Calculated properties

| Compound | System | Functional | Remark | Result |
|---|---|---|---|---|
| zircon-type ZrSiO₄ | vacancy on the Si sublattice, M_tot = 1 μ_B at q = -1, M_tot = 0 μ_B at q = -2, metastable state at q = -1 | DFT-HSE06 | one charge is never the lowest (negative U); such values missed their lab check | Franck–Condon shift d_FC in charge state -1, from the geometry of charge state -2 1.74 eV; Huang-Rhys parameter for charge state -1, from the relaxed geometry of charge state -2 57; effective vibrational energy ħΩ of the charge -1 state along the -1/-2 configuration coordinate 27 meV; Franck–Condon shift d_FC in charge state -2, from the geometry of charge state -1 1.80 eV; Huang-Rhys parameter for charge state -2, from the relaxed geometry of charge state -1 44; effective vibrational energy ħΩ of the charge -2 state along the -1/-2 configuration coordinate 37 meV |
| gas-phase dissociation SbMe2Ph⁺ → SbMePh + CH3⁺ | - | ωB97M-V//ωB97X-D3(BJ) | not checked against measurements | 0 K dissociation energy 4.53 eV |